Simulation summary

Q: What does PBE+D3(BJ) give for TaZrSe4 in P2/m?
A: The N(E) within ~0.2 eV of E_F is 0.372 states/eV per atom.

Task: estimate the PBE+D3(BJ) result for Na2MgF4 in I4/mmm.
Answer: lowest zone-centre optic mode frequency (negative when imaginary) -43.63 cm^-1, ⟨ε_∞⟩ 1.883, long-wavelength index of refraction (isotropic average) 1.372 and signed birefringence (n_ε − n_ω) -0.011

Task: estimate the Stillinger-Weber (force field) result for ZnS in P63mc (+1.6% biaxial strain in the (11-20) plane, other dimensions held).
Answer: strain-induced change in total energy 4.851 meV per atom and mean biaxial stress (tension positive) 2.353 GPa

Task: estimate the PBE+D3(BJ) result for ordered GaSe0.75S0.25 in P3m1.
Answer: E_form -0.59 eV atom⁻¹